DFT results

Formula & System & Method & Remark & lg of the uptake rate on surface-oxidised Ru relative to that on SiO$_2$, at 150 °C & lg of the uptake rate on surface-oxidised Ru relative to that on SiO$_2$, at 250 °C & lg of the uptake rate on surface-oxidised Ru relative to that on SiO$_2$, at 350 °C \\
\hline
disordered RuO2 layer on Ru(0001), with 3.8 OH per nm² (a model of ruthenium's native oxide) versus amorphous SiO2 with 4.1 OH per nm² & initial uptake of HfCl4 after the inhibitor acetylacetone (enol) (100 Pa; a full layer wherever it stays), at 10 Pa precursor & transition-state theory on optB88-vdW//r2SCAN+rVV10 (no better than guessing on published processes) & r2SCAN+rVV10 missed its lab check on sticking probabilities; first steps on ideal surfaces, not a film's selectivity; one patch of a glass that a learned potential made; the slab has a lower form; this approach missed its lab check on selectivity; uptake on oxidised Ru is rough & 0.0 & 0.0 & 0.1 \\